| Compound | System | Method | Remark | net Ni growth per cycle at 300 °C [atoms/nm²] | net Si growth per cycle at 300 °C [atoms/nm²] |
|---|---|---|---|---|---|
| thermal ALD of Ni2Si on Ni-terminated δ-Ni2Si(100) (axes b < a < c) from Ni(tmeda)Cl2, then Si3H8 | doses: 10 Pa for 2 s then 100 Pa for 10 s, with 5 s purges, tmeda: tetramethylethylenediamine | a mean-field microkinetic model on optB88-vdW//rev-vdW-DF2 (worse than guessing on published processes) | this model missed its lab check; growth from the precursor alone may be false; the model has no sink for the precursor's carbon, so any that stays limits growth; some by-products' volatility is assumed; saturation is unsure, as dense layers rebuild the surface; unlimited, CVD-like growth from an endless supply of gas, off the film's composition; the amount may depend on the film's assumed reach | 44 | 88 |
| thermal atomic layer deposition of NiSi2 from NiCl2, followed by SiCl4 and then H2, on the Si-terminated NiSi2(111) surface | doses: 10 Pa for 2 s then 100 Pa for 10 s then 100 Pa for 10 s, with 5 s purges | a mean-field microkinetic model on r2SCAN+rVV10//rev-vdW-DF2 (worse than guessing on published processes) | this model missed its lab check; growth from the precursor alone may be false; some by-products' volatility is assumed; saturation is unsure, as dense layers rebuild the surface; self-limited growth, off the film's composition; not yet steady | 0.61 | 0.00 |